Simulation summary

According to rev-vdW-DF2, Al(CH3)2 adsorbed on Al-terminated Al3Ti(110) precovered with 17.9 Ti per nm² (periodic surface cell of 1.4 square nanometres) (remark: the surface itself rearranges; the program warned about an electronic state; the layer rearranges into a lower form than its reference) has a shortest Al–Ti bond length between adsorbate and surface of 2.65 Å, a shortest C–Ti bond length between adsorbate and surface of 2.33 Å, a maximum Al–C bond distance in the adsorbate of 2.34 Å and a maximum C–H bond distance in the adsorbate of 1.13 Å.